- cubic diamond (C), carbon-aluminum pair (C_i–Al_C), in its lowest form at each charge: HSE06 hybrid DFT (remark: the spin is unsure) transition level above valence band (0/-1) 2.53 eV, pressure coefficient of the transition level's height above the valence band (0/-1) 10 meV/GPa, pressure coefficient of the transition level's depth below the conduction band (0/-1) -4 meV/GPa
- GaN, vacancy-sulfur pair (Va_N–S_N), net spin 0 μB at charge +2 and 1 μB at charge +1: HISS (remark: the pair isn't bound at some charges; this method missed its lab check) transition level above valence band (+2/+1) 2.88 eV, transition level below conduction band (+2/+1) 1.18 eV
- wurtzite AlN (P63mc), Sb on N's site, net spin 0 μB at charge +4 and 1 μB at charge +3, in a metastable form at charge +3: HSE06 hybrid DFT (remark: one charge is never the lowest (negative U); the spin is unsure; an unsure charge correction) transition level above valence band (+4/+3) 0.53 eV, transition level below conduction band (+4/+3) 5.06 eV
- hafnon (HfSiO4), ruthenium substitutional on silicon: HSE06 hybrid DFT (remark: less sure for a partly filled d or f shell; the host's gap may be too narrow) transition level above valence band (+2/+1) 1.32 eV, transition level below conduction band (+2/+1) 5.93 eV, transition level above valence band (-1/-2) 5.39 eV, transition level below conduction band (-1/-2) 1.85 eV, transition level above valence band (-2/-3) 5.64 eV, transition level below conduction band (-2/-3) 1.60 eV
- cubic Y2O3 (Ia-3), bismuth substitutional on yttrium, on the Y site with 6 O neighbours at a mean 2.28 Å, net spin 1 μB at charge +1 and 0 μB at charge 0: HSE06 hybrid DFT (remark: one charge is never the lowest (negative U)) transition level above valence band (+1/0) 1.65 eV, transition level below conduction band (+1/0) 4.01 eV
- Mg_S in free-standing monolayer 2H-WS2: HSE06 hybrid DFT (remark: such values missed their lab check) transition level above valence band (0/-1) 2.00 eV, transition level below conduction band (0/-1) 0.36 eV, transition level relative to the vacuum level (0/-1) -4.12 eV
- substitutional Al on the W site next to Se vacancy in freestanding 2H-WSe2 monolayer: HSE06 hybrid DFT (remark: such values missed their lab check) transition level above valence band (0/-1) 1.07 eV, transition level below conduction band (0/-1) 1.01 eV, transition level relative to the vacuum level (0/-1) -4.41 eV, transition level above valence band (-1/-2) 2.18 eV, transition level below conduction band (-1/-2) -0.10 eV, transition level relative to the vacuum level (-1/-2) -3.30 eV
- theta-Al2O3, silicon-hafnium pair (Si_Al–Hf_Al), in its lowest form at each charge: r2SCAN meta-GGA (remark: not checked against measurements) transition level above valence band (-1/-2) 5.51 eV, pressure coefficient of the transition level's height above the valence band (-1/-2) 11 meV/GPa, pressure coefficient of the transition level's depth below the conduction band (-1/-2) 33 meV/GPa
- Rh interstitial in a-HfAl2O5, mean over cells' lowest sites: r2SCAN+rVV10 on r2SCAN geometries (remark: not checked against measurements; a learned potential made the glass) transition level above valence band (+3/+2) 1.17 eV, transition level above valence band (+2/+1) 1.62 eV, transition level above valence band (+1/0) 2.81 eV, transition level above valence band (0/-1) 3.10 eV
- BiSbTe3 (P2/m), rhenium substitutional on antimony, an ordered alloy: DD-RSH-CAM (remark: an unsure finite-size correction; spin-orbit coupling matters here, and is left out; less sure for a partly filled d or f shell; this method missed its lab check) transition level above valence band (+1/0) 0.38 eV, transition level below conduction band (+1/0) 0.09 eV
- beta-Ga2O3, sulfur-iron pair (S_O–Fe_Ga), in its lowest form at each charge: HSE06 hybrid DFT (remark: not checked against measurements) transition level above valence band (+2/0) 1.60 eV, pressure coefficient of the transition level's height above the valence band (+2/0) 1 meV/GPa, pressure coefficient of the transition level's depth below the conduction band (+2/0) 45 meV/GPa
- o-HfO2 (Pca2_1), iron in an interstitial position: G0W0 from r2SCAN + r2SCAN relaxation energies (remark: a lower state may be missing; less sure for a partly filled d or f shell; the host's gap may be too narrow; not converged with the cell's size; not checked against measurements) transition level above valence band (+3/+2) 2.34 eV, transition level above valence band (-1/-2) 5.46 eV
- BN (F-43m), Mn on B's site, net spin 3 μB at charge +1 and 4 μB at charge 0, in a metastable form at charge +1: HSE06 hybrid DFT transition level above valence band (+1/0) 1.57 eV, transition level below conduction band (+1/0) 4.22 eV
- interstitial O in non-crystalline Ga-Zn oxide of metal ratio Ga:Zn = 1:1, at a site where it rests at charge 0 as a peroxide ion, with O bonded to Zn at 1.96 Å, Zn at 2.07 Å, and O bonded to Zn at 2.03 Å, Zn at 2.16 Å, Zn at 2.19 Å, Zn at 2.42 Å: r2SCAN meta-GGA (remark: a learned potential made the glass; not checked against measurements, and a related check on crystals missed; one site in one model; may include the glass's own relaxation) transition level above valence band (0/-2) 0.16 eV
- wurtzite BeO, erbium substitutional on beryllium: HSE06 hybrid DFT (remark: a charge may not be stable; an unsure finite-size correction; the host's gap may be too narrow; this method missed its lab check; 4f levels left out) transition level above valence band (-3/-5) 9.52 eV, transition level below conduction band (-3/-5) 0.05 eV
- Ta adatom on free-standing monolayer 2H-MoS2: r2SCAN+rVV10 + spin-orbit coupling (remark: the same atoms are lower as another defect; such values missed their lab check) transition level above valence band (+1/0) 0.83 eV, transition level below conduction band (+1/0) 0.90 eV, transition level relative to the vacuum level (+1/0) -5.29 eV
- alpha-SnO (P4/nmm), interstitial K: DD-RSH-CAM + a hydrogenic model with r2SCAN's band mass (remark: an unsure finite-size correction; a lower state may be missing; the host's gap may be too wide; this method missed its lab check) transition level above valence band (+1/0) 0.55 eV
- OH on Se's site in free-standing monolayer GeSe (puckered): HSE06 hybrid DFT (remark: such values missed their lab check) transition level above valence band (+1/-1) 0.87 eV, transition level below conduction band (+1/-1) 1.04 eV, transition level relative to the vacuum level (+1/-1) -4.25 eV
- ordered Mg0.25Zn0.75Se (P-43m), carbon substitutional on zinc, an ordered alloy: DD-RSH-CAM (remark: a charge may not be stable) transition level above valence band (+1/0) 2.06 eV, transition level below conduction band (+1/0) 1.32 eV, transition level above valence band (0/-1) 2.24 eV, transition level below conduction band (0/-1) 1.13 eV
- InAl3P4 (P-43m), interstitial Cl, an ordered alloy: DD-RSH-CAM (remark: a lower state may be missing; this method missed its lab check) transition level above valence band (+1/-1) 1.46 eV, transition level below conduction band (+1/-1) 1.09 eV
- substitutional Co on the Mo site next to Te vacancy in freestanding 2H-MoTe2 monolayer: HSE06 hybrid DFT (remark: such values missed their lab check) transition level above valence band (0/-1) 0.72 eV, transition level below conduction band (0/-1) 0.84 eV, transition level relative to the vacuum level (0/-1) -4.49 eV
- bixbyite La2O3, nitrogen in an interstitial position: HSE06 hybrid DFT (remark: a lower state may be missing; r2SCAN misplaces the host's 4f levels; the host's gap may be too narrow; this method missed its lab check) transition level above valence band (+3/+2) 1.01 eV, transition level below conduction band (+3/+2) 3.94 eV, transition level above valence band (+2/0) 2.05 eV, transition level below conduction band (+2/0) 2.89 eV, transition level above valence band (0/-1) 2.66 eV, transition level below conduction band (0/-1) 2.29 eV
- ordered Mg0.5Zn0.5O (Pmc2_1), antimony substitutional on zinc, an ordered alloy: DD-RSH-CAM (remark: the host's gap may be too wide) transition level above valence band (+3/+1) 3.45 eV, transition level below conduction band (+3/+1) 2.28 eV
- 4H-SiC (P63mc), P on C's site next to P on Si's site, on the hexagonal site of C and the quasi-cubic site of Si, net spin 1 μB at charge +1 and 0 μB at charge 0: r2SCAN meta-GGA (remark: one charge is never the lowest (negative U); this method missed its lab check) transition level above valence band (+1/0) 2.09 eV, transition level below conduction band (+1/0) 0.52 eV
- ordered Ga0.5Al0.5Sb (P-4m2), barium substitutional on aluminum, an ordered alloy: HSE06 hybrid DFT (remark: spin-orbit coupling matters here, and is left out; a charge may not be stable; not checked against measurements) transition level above valence band (+1/0) 0.35 eV, transition level below conduction band (+1/0) 0.74 eV, transition level above valence band (0/-1) 0.38 eV, transition level below conduction band (0/-1) 0.71 eV
- Ge4Se3S (P-1), Sb on S's site, an ordered alloy: r2SCAN+rVV10 with HSE06 band edges (remark: this method missed its lab check) transition level above valence band (0/-1) 0.20 eV, transition level below conduction band (0/-1) 1.26 eV
- wurtzite ZnO (P63mc), In on Zn's site next to a vacancy of O, net spin 1 μB at charge +2 and 0 μB at charge +1: HISS (remark: one charge is never the lowest (negative U); the pair isn't bound at some charges; this method missed its lab check) transition level above valence band (+2/+1) 1.09 eV, transition level below conduction band (+2/+1) 2.37 eV
- Si, fluorine-zinc pair (F_i–Zn_Si), in its lowest form at each charge: r2SCAN meta-GGA transition level above valence band (0/-1) 0.25 eV, pressure coefficient of the transition level's height above the valence band (0/-1) -1 meV/GPa, pressure coefficient of the transition level's depth below the conduction band (0/-1) -17 meV/GPa
- 1T-HfS2 (P-3m1), lithium substitutional on hafnium: r2SCAN+rVV10 with HSE06 band edges (remark: a charge may not be stable) transition level above valence band (+1/-1) 0.19 eV, transition level below conduction band (+1/-1) 1.67 eV
- ordered In0.5Al0.5P (P-4m2), rhenium substitutional on indium: G0W0 from r2SCAN + r2SCAN relaxation energies (remark: spin-orbit coupling matters here, and is left out; less sure for a partly filled d or f shell; not converged with the cell's size; not checked against measurements) transition level above valence band (+1/0) 0.97 eV, transition level above valence band (0/-1) 2.02 eV
- quartz-type GeO2, vacant oxygen site, net spin 1 μB at charge +1 and 0 μB at charge 0, in a metastable form at charge +1: HSE06 hybrid DFT (remark: one charge is never the lowest (negative U)) transition level above valence band (+1/0) 1.21 eV, transition level below conduction band (+1/0) 4.37 eV
- ordered In0.25Al0.75As (P-43m), tantalum substitutional on indium, an ordered alloy: DD-RSH-CAM (remark: spin-orbit coupling matters here, and is left out; less sure for a partly filled d or f shell) transition level above valence band (+2/+1) 0.43 eV, transition level below conduction band (+2/+1) 1.83 eV, transition level above valence band (+1/0) 0.95 eV, transition level below conduction band (+1/0) 1.31 eV